Crystal & Symmetry & System & Theory & Remark & Result \\
\hline
6H-Ba₄O₉Ta₂ & P6₃/m & at 12 GPa & PBEsol & doubtful & m_e* 1.06 mₑ \\
D03 GaMn₃ & - & - & MACE-MPA-0 (machine-learned potential) & not the ground state & cell volume per atom 12.4 Å^3/atom \\
BiFeNbO₆Sr & R3 & - & PBEsol & - & formation energy from the elements -2.11 eV/atom \\
Pt₂S₄TaTe₂ & C2/m & - & PBEsol & doubtful: a missing or small moment may come from starting with too little spin, or none & electronic density of states near the Fermi level (within about 0.2 eV) 0.593 states/eV per atom \\
CeIrAl4Sn2 & P4/mmm & - & PBEsol & - & formation energy from the elements -0.45 eV/atom \\
ordered Sn₀.₄Ge₀.₃Si₀.₃ & Imm2 & -4.5% biaxial strain in the (001) plane & GFN1-xTB (tight binding) & - & strain energy per atom 26.96 meV atom⁻¹; average in-plane stress (tensile positive) -3.320 GPa \\
C₄H₈N₁₀S₈ & P-1 & - & PET-MAD-S 1.6+D3(BJ) (machine-learned potential) & without LO-TO splitting & ω_max(Γ) 3344 cm⁻¹ \\
BiNbO₄ & P2/c & - & PBEsol & - & formation energy from the elements -2.23 eV/atom \\